Simulation summary

LAK on r2SCAN geometries gives an O atom (bonded to 2 Ga and 2 Zn; 3.63 Å from the defect) at interstitial H (charge -1; as a hydroxyl; nearest metals Zn at 2.4 Å, Zn at 2.5 Å, In at 2.7 Å, In at 2.8 Å and Ga at 3.2 Å) in amorphous InGaZnO4 (cooled at 270 K/ps) (remark: such values missed their lab check; a learned potential made the glass; metals trap two of the electrons, and in HSE06 such forms are almost never as stable as charge +1) an electric quadrupole coupling constant C_Q of the O-17 nucleus of -2.87 MHz.